DFT results

Q: What does GGA-PBEsol give for orthorhombic Mn3ZnCo2Ga2N2 (No. 69)?
A: The density of states within about 0.4 eV of the Fermi level is 0.836 states/eV per atom, the spin polarisation near the Fermi level is 18.05 % and the largest spin moment on one atom is 1.933 μB.

Task: estimate the PBE0 result for a sheet of InGaSSe (R3m) (2 layers) (remark: doubtful).
Answer: ionization potential 6.1 eV